First-principles data

According to PBE, PbSi5C6 in P3m1 has a computed energy band gap of 0.26 eV.
At the PBEsol level, LiCaSb in P4/nmm (+1% biaxial strain in the (001) plane) shows a strain component in the direction normal to (001) of -1.018 %.